Simulation summary

compound & symmetry & method & result \\
\hline
ZnSeO$_{4}$ & Pmn2$_{1}$, #31 & DFT (r2SCAN) & electron mass parallel to the c-axis 0.36 mₑ; b-axis electron effective mass 0.37 mₑ; electron effective mass along a 0.40 mₑ \\
Ba$_{2}$ZnTe$_{2}$F$_{2}$ & P$\bar{4}$m2, #115 & r²SCAN+rVV10 & m$_{e}$* (∥ ab) 0.24 mₑ; electron mass parallel to the c-axis 0.91 mₑ \\
MgSn2O5 & Cmcm & DFT (r2SCAN) & electron mass parallel to the c-axis 0.30 mₑ; electron effective mass along a 0.30 mₑ; b-axis electron effective mass 0.32 mₑ \\
Pb$_{2}$TeBr$_{2}$ & P$\bar{3}$m1, #164 & r²SCAN+rVV10 & m$_{e}$* (∥ ab) 0.20 mₑ; electron mass parallel to the c-axis 32 mₑ \\
RbNa$_{2}$CrH$_{6}$ & Pnnm, #58 & DFT (r2SCAN) & b-axis electron effective mass 0.49 mₑ; electron effective mass along a 0.76 mₑ; electron mass parallel to the c-axis 1.2 mₑ \\
Rb$_{2}$Sb$_{4}$S$_{7}$ & P$\bar{1}$, #2 & r²SCAN+rVV10 & electron effective mass at 10° from [10$\bar{1}$] 0.51 mₑ; electron effective mass at 16° from [1$\bar{1}$1] 4.8 mₑ; electron effective mass m$_{e}$* (17° off the b-axis) 6.6 mₑ \\
Na$_{3}$MnIn$_{3}$Br$_{8}$ & R$\bar{3}$m, #166 & r²SCAN+U+rVV10 & m$_{e}$* (∥ ab) 0.66 mₑ; electron mass parallel to the c-axis 0.54 mₑ \\
C$_{4}$H$_{8}$MgN$_{2}$O$_{8}$S & P$\bar{1}$, #2 & r²SCAN+rVV10 & electron effective mass m$_{e}$* (3° off the b-axis) 12 mₑ \\
C8H12O3 & P-1 & r²SCAN+rVV10 & electron effective mass at 12° from [011] 17 mₑ; electron effective mass at 11° from [1$\bar{1}$1] 28 mₑ \\
ilmenite-type MnGeO3 & R-3 & r²SCAN+U & m$_{e}$* (∥ ab) 0.32 mₑ; electron mass parallel to the c-axis 0.35 mₑ \\
KNa(BH$_{4}$)$_{2}$ & R$\bar{3}$m, #166 & DFT (r2SCAN) & m$_{e}$* (∥ ab) 0.76 mₑ; electron mass parallel to the c-axis 0.75 mₑ \\
SnF4 & P21/c & r²SCAN+rVV10 & electron effective mass m$_{e}$* at 12° from c 0.58 mₑ; b-axis electron effective mass 0.65 mₑ; m$_{n}$* at 12° to the bc-plane normal 0.67 mₑ \\